Simulation summary

zirconium carbide (space group Fm$\bar{3}$m, No. 225), Mo solute, rich limits set by the pure elements or spontaneous vacancies, ignoring other compounds | optB86b-vdW on r2SCAN geometries (remark: the same calculation in r2SCAN missed its lab check; this route is in doubt) | equilibrium E$_{a}$ for Zr-vacancy-assisted diffusion from the ground-state site, Zr-rich: 12.49 eV | equilibrium activation energy for diffusion by the Zr vacancy mechanism, relative to its most stable site (C-rich limit): 11.30 eV
zirconium disilicide (space group Cmcm, No. 63), Ir solute, rich limits set by the pure elements or spontaneous vacancies, ignoring other compounds | PBEsol on r2SCAN geometries (remark: the same calculation in r2SCAN missed its lab check; this route is in doubt) | equilibrium E$_{a}$ for Zr-vacancy-assisted diffusion from the ground-state site, Zr-rich: 11.09 eV | equilibrium activation energy for diffusion by the Zr vacancy mechanism, relative to its most stable site (Si-rich limit): 6.26 eV